According to r2SCAN+rVV10, Ag8SiTe6 (space group Pmn2_1) has a mean Bader charge on silver atoms of 0.17 e, a mean Bader charge on silicon atoms of 1.03 e and a mean Bader charge on tellurium atoms of -0.39 e.
According to DFT-r2SCAN, Sr5Si2P (space group I4/mcm) has a mean Bader charge on strontium atoms of 1.26 e, a mean Bader charge on silicon atoms of -1.89 e and a mean Bader charge on phosphorus atoms of -2.17 e.
According to DFT-r2SCAN, Pt2TiAl (space group Pmmn) has a mean Bader charge on platinum atoms of -1.73 e, a mean Bader charge on titanium atoms of 1.57 e and a mean Bader charge on aluminum atoms of 1.89 e.
According to r2SCAN+rVV10, Y8Sn3SbTe4 (space group R-3m) has a mean Bader charge on yttrium atoms of 1.70 e, a mean Bader charge on tin atoms of -1.99 e, a mean Bader charge on antimony atoms of -1.82 e and a mean Bader charge on tellurium atoms of -1.45 e.
According to DFT-r2SCAN, Zr3Rh3Zn2 (space group P6_3/mcm) has a mean Bader charge on zirconium atoms of 1.40 e, a mean Bader charge on rhodium atoms of -1.51 e and a mean Bader charge on zinc atoms of 0.15 e.
At the DFT-r2SCAN level, Fr2KGdF6 (space group P-1) shows a mean Bader charge on francium atoms of 0.93 e, a mean Bader charge on potassium atoms of 0.89 e, a mean Bader charge on gadolinium atoms of 2.29 e and a mean Bader charge on fluorine atoms of -0.84 e.
At the DFT-r2SCAN level, Sc2Rh5Ga (space group Pbam) shows a mean Bader charge on scandium atoms of 1.59 e, a mean Bader charge on rhodium atoms of -0.71 e and a mean Bader charge on gallium atoms of 0.35 e.
According to DFT-r2SCAN, Ta2CuZn3 (space group P6_3/mmc) has a mean Bader charge on tantalum atoms of 0.66 e, a mean Bader charge on copper atoms of -0.52 e and a mean Bader charge on zinc atoms of -0.27 e.
According to DFT-r2SCAN, Mg2Rh5GeSi2 (space group P4/mbm) has a mean Bader charge on magnesium atoms of 1.65 e, a mean Bader charge on rhodium atoms of -1.03 e, a mean Bader charge on germanium atoms of 0.23 e and a mean Bader charge on silicon atoms of 0.80 e.
According to DFT-r2SCAN, D022 TaAl3 (space group I4/mmm) has a mean Bader charge on tantalum atoms of -1.25 e and a mean Bader charge on aluminum atoms of 0.42 e.
According to r2SCAN+U, Li2InVF6 (space group P1) has a mean Bader charge on lithium atoms of 0.92 e, a mean Bader charge on indium atoms of 0.94 e, a mean Bader charge on vanadium atoms of 2.11 e and a mean Bader charge on fluorine atoms of -0.82 e.
According to DFT-r2SCAN, BaAl3Si (space group I4mm) has a mean Bader charge on barium atoms of 1.15 e, a mean Bader charge on aluminum atoms of 0.35 e and a mean Bader charge on silicon atoms of -2.20 e.
At the DFT-r2SCAN level, TiV4W3 (space group P4/mmm) shows a mean Bader charge on titanium atoms of 1.06 e, a mean Bader charge on vanadium atoms of 0.56 e and a mean Bader charge on tungsten atoms of -1.10 e.
According to DFT-r2SCAN, Ir5ZnAl4 (space group P4/mmm) has a mean Bader charge on iridium atoms of -1.96 e, a mean Bader charge on zinc atoms of 0.61 e and a mean Bader charge on aluminum atoms of 2.29 e.
At the r2SCAN+rVV10 level, Rb3Cd2Br3Cl4 (space group Immm) shows a mean Bader charge on rubidium atoms of 0.88 e, a mean Bader charge on cadmium atoms of 1.16 e, a mean Bader charge on bromine atoms of -0.67 e and a mean Bader charge on chlorine atoms of -0.74 e.
At the DFT-r2SCAN level, ThAgPO (space group P4/nmm) shows a mean Bader charge on thorium atoms of 2.47 e, a mean Bader charge on silver atoms of 0.09 e, a mean Bader charge on phosphorus atoms of -1.19 e and a mean Bader charge on oxygen atoms of -1.37 e.